DFT results

| compound | space group | method | remark | heat of formation [eV per atom] |
|---|---|---|---|---|
| Ga5AlP3Sb3 | P3m1, #156 | DFT-LDA | doubtful: it includes the strain energy of another functional's geometry | -0.2 |
| Sr2PtGe | Amm2, #38 | DFT (PBEsol) | - | -0.7 |
| ordered PbSe0.5Te0.5 | Pmmn, #59 | PET-OMAD-S (machine-learned potential) | - | -0.4 |
| B4N3P | Pm, #6 | PBEsol+D3(BJ) | doubtful: it includes the strain energy of another functional's geometry | -0.7 |